Simulation summary

diamond cubic silicon in Fd-3m | DFT-r2SCAN | lattice constant a: 5.443 Å [experiment: a = 5.43 Å (face-centred cubic)]
α-gallium fluoride | DFT-PBE | lattice constant a: 5.125 Å | lattice constant c: 13.255 Å [experiment: a = 5, c = 12.97 Å (VF3 type)]